Computed values

Formula  Symmetry  Method  Short-range HFX fraction α_SR (tuned) [%]  Quadratic spread of the Wannier function used to tune the functional [Å²]
Rb2HfO2(O2)  C2/c  an optimally tuned hybrid (PBE-based)  37.1  1.68
Li2CuAs  F-43m  an optimally tuned hybrid (PBE-based)  24.4  3.26
tetragonal yttrium oxychloride  P4/nmm  an optimally tuned hybrid (PBE-based)  25.9  1.27
Zn2Ge3O8  P4332  an optimally tuned hybrid (PBE-based)  27.3  0.87
chalcopyrite copper gallium telluride  I-42d  an optimally tuned hybrid (PBE-based)  28.0  7.09
GeSCl2  Pna21  an optimally tuned hybrid (PBE-based)  32.0  1.74
Mg2CdO3  P-3m1  an optimally tuned hybrid (PBE-based)  32.8  0.99
Cu2GaAlO4  P-3m1  an optimally tuned hybrid (PBE-based)  27.0  0.72
CuAl2PN4  Pmc21  an optimally tuned hybrid (PBE-based)  26.4  2.78
GaAlN2  P3m1  an optimally tuned hybrid (PBE-based)  28.3  1.32
SrZn2N2  P-3m1  an optimally tuned hybrid (PBE-based)  15.7  2.62
Sr2YBiO6  P21/c  an optimally tuned hybrid (PBE-based)  23.2  1.17
CaY2HfSe6  C2/m  an optimally tuned hybrid (PBE-based)  36.0  2.61
LiAgZnGeO4  Pc  an optimally tuned hybrid (PBE-based)  42.3  0.76
OsSi2P4  Cm  an optimally tuned hybrid (PBE-based)  9.4  2.47
tin(II) phosphite (SnHPO3)  Cmce  an optimally tuned hybrid (PBE-based)  48.3  2.49
Li4CuGa2SbS8  Pmn21  an optimally tuned hybrid (PBE-based)  35.0  1.81
Mg2As2O7  P21/c  an optimally tuned hybrid (PBE-based)  32.2  0.84
skutterudite Sn3Ir2S3  -  an optimally tuned hybrid (PBE-based)  17.7  5.51
potassium thioantimonite (K3SbS3)  P213  an optimally tuned hybrid (PBE-based)  35.7  4.79
HgZn2Te3  Cc  an optimally tuned hybrid (PBE-based)  29.9  4.04
ZnSc3Ga5TiO15  C2/m  an optimally tuned hybrid (PBE-based)  29.7  0.94
MgBe3Te4  P-4m2  an optimally tuned hybrid (PBE-based)  41.3  2.85
Ba2HfTiO6  Fm-3m  an optimally tuned hybrid (PBE-based)  23.1  1.52